{"formula": "hydroxyl-terminated bixbyite Y₂O₃(111) with 3.1 bridging OH groups per square nanometer", "case": "Cl atom (in Cl3Hf; bonded to Hf, and to Y of the surface; one of 2 alike) of reacted HfCl4 (split into Cl3Hf (on O and Y) and Cl (on Y)), at a coverage of 0.52/nm²", "xc": "r²SCAN+rVV10", "remark": "other products may be lower", "Cl–Hf bond length [Å]": 2.54, "length of the Cl-Y bond to the substrate [Å]": 2.90, "height above the topmost non-hydrogen atom of the adsorbate-free surface [Å]": 1.7}